Computed values

## Co6Cu (C2/m), gallium-for-cobalt substitution (next to 10 Co and 2 Cu), on 1 of 30 sublattice sites
hybrid DFT (HSE06) results
electronic DOS in a window of about ±0.4 eV centered on the Fermi energy: 0.258 states/eV per atom
spin polarization P close to the Fermi level: -25.04 %
net magnetic moment of the simulation cell (spin only): 54.8 Bohr magnetons
largest local spin magnetic moment μ_spin: 2.143 Bohr magnetons

## NiO6Ta2 (P4_2/mnm), (001) surface, 13.5-Å-thick slab
hybrid DFT (HSE06) results
ionization potential (IP): 8.20 eV

## In2S4Zn (R3m), sheet, 2 ML
v2-sregTM results
remark: doubtful
work function Φ: 3.58 eV

## ordered Hg0.6Zn0.4Te (Cm), neutral mercury vacancy (site 1 of 3), 30-site supercell
DFT (LDA) results
theoretical highest occupied to lowest unoccupied eigenvalue gap: 0.000 eV

## AuBr4Cl2Cs2Cu (I4/mmm)
HSEsol results
theoretical VBM–CBM gap: 1.40 eV

## AuZr (P4/nmm), (101) surface, 12.2-Å-thick slab
DFT (r2SCAN) results
E_surf: 1.95 J/m2

## CSnY2 (P6_3/mmc)
EV93 results
electronic DOS in a window of about ±0.2 eV centered on the Fermi energy: 0.342 states/eV per atom

## As5Ga4In4Sb3 (Amm2), lead-for-indium substitution (next to 3 As and 1 Sb), x_Pb = 12.5%
SOGGA11 results
theoretical highest occupied to lowest unoccupied eigenvalue gap: 0.000 eV